Simulation summary

| Formula | Space group | Functional | Elastic constant C33 [GPa] | Elastic constant C44 [GPa] | Poisson's ratio (Hill average) | Longitudinal speed of sound in a polycrystal [km/s] | Transverse speed of sound in a polycrystal [km/s] | Elastic Debye temperature [K] |
|---|---|---|---|---|---|---|---|---|
| HfMoCN | P-6 | PBEsol | 549.3 | 117.8 | 0.310 | 6.218 | 3.262 | 478.3 |
| HgCdS2 | P3m1 | PBEsol | 93.59 | 13.85 | 0.376 | 3.645 | 1.626 | 186.4 |